First-principles data

| Formula | Space group | System | Theory | Molecular H2 adsorption energy (DFT, r2SCAN) [eV] |
|---|---|---|---|---|
| Sc3Sb2Se | C2/m | (10-1)-oriented surface | r²SCAN | -0.20 |
| Y4Ga2O | P21/m | (10-1)-oriented surface | r²SCAN | -0.18 |
| Hf3ZrN | Pmn21 | (010)-oriented surface | r²SCAN | -0.37 |
| Sc4SiTe3 | P2/c | (10-1)-oriented surface | r²SCAN | -0.21 |
| Sc4O | P2/m | (102)-oriented surface | r²SCAN | -0.05 |
| alpha-NaVO2 | - | (10-14)-oriented surface | r²SCAN | -0.08 |
| ScMoGe | P-62m | (11-21)-oriented surface | r²SCAN | -0.48 |
| SmAuGe | P63mc | (10-12)-oriented surface | r²SCAN | -0.23 |
| Lu3AlO6 | R-3 | (21-31)-oriented surface | r²SCAN | -0.24 |
| Cu2CdSiTe3S | Cm | (010)-oriented surface | r²SCAN | -0.08 |
| LaAsO3 | P21/m | (11-1) surface | r²SCAN | -0.09 |
| Li2ZnGeTe4 | I-4 | (110)-oriented surface | r²SCAN | -0.14 |